DFT results

- W2OsN in P-6m2: DFT-r2SCAN compression modulus 393 GPa
- CsLaCo2Ni2As4 in P-4m2: DFT-r2SCAN volume per atom 20.2 Å³/atom
- La3RhTe2 in I4/mmm: r2SCAN+rVV10 magnetic moment per atom 0.00 μB/atom
- Cs2AgNdCl6 in Fm-3m: r2SCAN+rVV10 D_calc 3.85 g/cm3, formation energy with respect to competing phases 14 meV per atom
- U4Zr5C9 in P-3m1: DFT-r2SCAN compression modulus 177 GPa
- In2WO4 in C2: r2SCAN+rVV10 compression modulus 21 GPa
- Ti2W4CdBi2 in I4/mmm: DFT-r2SCAN heat of formation -0.01 eV/atom
- HfTaSiBO8 in I-4m2: DFT-r2SCAN volume per atom 9.8 Å³/atom
- BaSc8As4Se6 in P2/m: DFT-PBEsol compression modulus 66 GPa
- GaAl(BO3)2 in P2/c: DFT-r2SCAN compression modulus 221 GPa
- KBaBiSnO6 in F-43m: DFT-HSE06 calculated band-gap energy 0.00 eV
- Li2CaMgAl2N4 in P-1: DFT-HSE06 calculated band-gap energy 4.39 eV